Simulation summary

r²SCAN predicts that Rb2ThSi3O9 [P63/m] has a centroid of the Rb-projected phonon DOS of 68 cm⁻¹, a centroid of the Th-projected phonon DOS of 127 cm⁻¹, a centroid of the Si-projected phonon DOS of 592 cm⁻¹ and a centroid of the O-projected phonon DOS of 469 cm⁻¹. r²SCAN gives the Ir-Al compound IrAl3 [P63/mmc] a centroid of the Ir-projected phonon DOS of 120 cm⁻¹ and a centroid of the Al-projected phonon DOS of 288 cm⁻¹. r2SCAN+U gives spinel ZnFeCrO4 [Imma] a centroid of the Zn-projected phonon DOS of 187 cm⁻¹, a centroid of the Fe-projected phonon DOS of 248 cm⁻¹, a centroid of the Cr-projected phonon DOS of 317 cm⁻¹ and a centroid of the O-projected phonon DOS of 468 cm⁻¹. r²SCAN predicts that EuZnAsF [P4/nmm] has a centroid of the Eu-projected phonon DOS of 93 cm⁻¹, a centroid of the Zn-projected phonon DOS of 131 cm⁻¹, a centroid of the As-projected phonon DOS of 150 cm⁻¹ and a centroid of the F-projected phonon DOS of 246 cm⁻¹. r2SCAN+U predicts that Na4CoTeO6 [P2/c] has a centroid of the Na-projected phonon DOS of 220 cm⁻¹, a centroid of the Co-projected phonon DOS of 199 cm⁻¹, a centroid of the Te-projected phonon DOS of 251 cm⁻¹ and a centroid of the O-projected phonon DOS of 432 cm⁻¹. r2SCAN+rVV10 gives MnInAlTe4 [I-4] a centroid of the Mn-projected phonon DOS of 155 cm⁻¹, a centroid of the In-projected phonon DOS of 116 cm⁻¹, a centroid of the Al-projected phonon DOS of 277 cm⁻¹ and a centroid of the Te-projected phonon DOS of 100 cm⁻¹. r2SCAN+rVV10 predicts that AgHgSI [Pmma] has a centroid of the Ag-projected phonon DOS of 64 cm⁻¹, a centroid of the Hg-projected phonon DOS of 68 cm⁻¹, a centroid of the S-projected phonon DOS of 264 cm⁻¹ and a centroid of the I-projected phonon DOS of 70 cm⁻¹. r2SCAN+U gives MgFeP2O7 [P-1] a centroid of the Mg-projected phonon DOS of 305 cm⁻¹, a centroid of the Fe-projected phonon DOS of 197 cm⁻¹, a centroid of the P-projected phonon DOS of 647 cm⁻¹ and a centroid of the O-projected phonon DOS of 529 cm⁻¹.